Calculated properties

With r2SCAN+rVV10, we obtain for GdKGeSe$_4$ [P2$_1$] an electron mass (along b) of 0.51 m_e, an electron mass (at 3° from a) of 2.5 m_e and an electron mass (at 3° from the normal to the ab plane) of 18 m_e.
With r²SCAN, we obtain for Ag$_5$TbBa$_2$S$_6$ [C2/m] an electron mass (along b) of 0.34 m_e, an electron mass (at 16° from [10−1]) of 0.57 m_e and an electron mass (at 21° from the normal to the ab plane) of 1.7 m_e.
Calculations on NH4V(HPO3)2 [Cmc21] with r2SCAN+U+rVV10 yield an electron mass (along a) of 6.7 m_e.
With r²SCAN, we obtain for AgZr2(PO4)3 [R-3c] an electron mass (in the ab plane) of 6.4 m_e and an electron mass (along c) of 3.3 m_e.
Calculations on SrLiSeI [R-3m] with r2SCAN+rVV10 yield an electron mass (in the ab plane) of 0.47 m_e and an electron mass (along c) of 1.4 m_e.
Calculations on Ca2PO3N [Pnma] with r²SCAN yield an electron mass (along a) of 0.62 m_e, an electron mass (along c) of 0.63 m_e and an electron mass (along b) of 0.68 m_e.
With r2SCAN+U+rVV10, we obtain for MnTlNaBr$_6$ [P312] an electron mass (in the ab plane) of 0.29 m_e and an electron mass (along c) of 0.25 m_e.
Calculations on NbBiCa$_2$O$_6$ [Cmc2$_1$] with r²SCAN yield an electron mass (along c) of 0.54 m_e, an electron mass (along a) of 0.85 m_e and an electron mass (along b) of 10 m_e.